Calculated properties

AgAl2S4 (I4/mmm) by DFT-PBE -> near-Fermi-level density of states (DOS, window half-width ≈ 0.2 eV) 0.549 states/eV per atom
LaRhIn (P-62m) by DFT-r2SCAN -> near-Fermi-level density of states (DOS, window half-width ≈ 0.2 eV) 0.726 states/eV per atom